First-principles data

crystal, symmetry, system, lab value, functional, remark, result
MoTc2B, Cmcm, (131) surface, -, r2SCAN, -, surface energy 3.33 J/m2
Ca5CdO6, C2/m, -, -, HSE06, -, computed least direct gap 4.90 eV; computed band gap with spin-orbit coupling 4.74 eV
CeMgCu2, P63/mmc, -, -, r2SCAN, the magnetic order is undecided, net moment 0.00 μB/atom
ferrosoferric oxide (Fe3O4), Imma, -, "Fe3O4 (magnetite, Fd-3m): density 5.2 g/cm³ (synthetic)", r2SCAN+U, -, density 5.11 g/cm³
SrGa2As2, P2/m, -, -, DD-r2SCANH with spin-orbit coupling, -, excess of the least direct gap over the band gap by DD-r2SCANH 0.00 eV
CsUO3F(001), P21/m, -, -, r2SCAN, -, surface energy 0.12 J/m2
L12 Pd3Au(100), -, -, -, r2SCAN, -, surface energy 1.63 J/m2
PrSF, P4/nmm, -, -, r2SCAN, -, electronic permittivity by r2SCAN 5.33
Sc6As2S, P-62m, -, -, r2SCAN, -, volume 19.1 Å³/atom
Cd2Si2As3P, C2, -, -, DD-r2SCANH with spin-orbit coupling, -, computed band gap 1.78 eV
Li2CoAlO4, C2/m, -, -, r2SCAN+rVV10, -, net moment 0.00 μB/atom
CdAlAsSe, Pca21, -, -, HSE06, -, computed least direct gap 2.06 eV